First-principles data

1. Co4Ni [Immm], -0.8% biaxial strain in the (100) plane: EAM (force field) energy relative to the unstrained cell 1.574 meV/atom, mean in-plane stress, positive in tension -2.645 GPa